Formula	Space group	System	Functional	Density of states within about 0.2 eV of the Fermi level [states/eV per atom]
Cd	I4/mmm	(100) surface, 13.4 Å film	r2SCAN meta-GGA	0.326
NiPdSi2	Pmn21, no. 31	-	RPBE	0.248